Computed values

## gaseous 4-NCC6H4NH2⁻, doublet, anion of: 4-aminobenzonitrile
ωB97X-D3(BJ) results
remark: more diffuse functions might bind the anion more; the ion is at best metastable
Hirshfeld group charge of NH<sub>2</sub>: -0.08 e
q<sub>min</sub> (Hirshfeld, one C atom without attached H): -0.12 e
highest Hirshfeld net atomic charge on one carbon with no bonded hydrogen neighbours: 0.00 e
minimum Hirshfeld charge on a single CH group: -0.10 e
maximum Hirshfeld group charge q<sub>max</sub>(CH): -0.06 e
Hirshfeld charge of the N atom with no attached H: -0.39 e